Q: What does MACE-MPA-0 (machine-learned potential) give for Al4MgZnS8 [F-43m, #216]?
A: The volume is 19 Å³ per atom.

Task: estimate the PET-OMAD-S+D3(BJ) (machine-learned potential) result for α-Si3N4 [P31c] (-1.5% biaxial strain in the (0001) plane).
Answer: energy relative to the unstrained cell 6.763 meV/atom and mean in-plane stress, positive in tension -7.005 GPa